Simulation summary

Formula & Case & Theory & Remark & Arrhenius activation energy of molecular desorption (400 °C) [eV] & Log10 of the prefactor of molecular desorption in s⁻¹ (400 °C) & Log10 of the rate constant of molecular desorption in s⁻¹ (250 °C) & Log10 of the rate constant of molecular desorption in s⁻¹ (400 °C) & Log10 of the rate constant of molecular desorption in s⁻¹ (550 °C) \\
\hline
a-SiO2 with an OH site density of 4.1 sites/nm² & MoO2Cl2 adsorbed on a full inhibitor layer of butylphosphonic acid (bound by BuPO3H2 + OH* → PC4H10O3* + H2O; 3.4 per nm²), less one molecule per cell,, 1.45 nm² cell & transition-state theory on r2SCAN+rVV10 & not checked against measurements; one patch of a glass that a learned potential made; the slab has a lower form; with estimated vibrations & 1.09 & 17.3 & 6.7 & 9.1 & 10.6 \\